DFT results

YRu$_2$Si$_2$ (space group I4/mmm), r2SCAN structure by PBEsol + Boltzmann transport with a constant mean free path (remark: not checked against measurements) -> transverse ordinary magnetoresistance Δρ/ρ$_0$ (three-axis mean, B × mean free path = 100 T·nm) 0.45 %, transverse ordinary magnetoresistance Δρ/ρ$_0$ (three-axis mean, B × mean free path = 1000 T·nm) 17 %, longitudinal orbital MR (three-axis average, field × mean free path = 100 T nm) 0.18 %, longitudinal orbital MR (three-axis average, field × mean free path = 1000 T nm) 7.8 %
AlEt3 adsorbed on bare CoSi2(111), ending in a Si-Co-Si trilayer, coverage 0.91 per nm², reacted: split into AlC2H5 (on Co and Si) and 2 × C2H5 (on Si), 2 Al-C bonds opened by vdW-DF2 (remark: not checked against measurements; counts from the monomer, though the vapour can be largely dimers; other products may be lower) -> energy of reactive adsorption from the gas phase, negative for exothermic adsorption -2.15 eV